DFT results

| compound | symmetry | case | method | remark | result |
|---|---|---|---|---|---|
| LaCaN₄ | C2, No. 5 | substitutional cadmium on the calcium site, 1 in 4 | HSE06 | - | electronic density of states near the Fermi level (within about 0.4 eV) 0.385 states/eV per atom |
| Zn₂AgSc₄Mg | R-3m, No. 166 | - | HSE06 | - | electronic density of states near the Fermi level (within about 0.4 eV) 0.567 states/eV per atom |
| Fe₂La₂GeSi | P4mm, No. 99 | - | PBEsol | - | electronic density of states near the Fermi level (within about 0.4 eV) 0.920 states/eV per atom |
| half-Heusler BiPdDy | - | - | HSE06 | doubtful: the cells may be in different spin or electronic states, so their differences needn't come from the stated change | electronic density of states near the Fermi level (within about 0.4 eV) 1.333 states/eV per atom; electron spin polarization in an energy window around EF -96.68 %; maximum spin magnetic moment on a single atom 4.958 μ_B |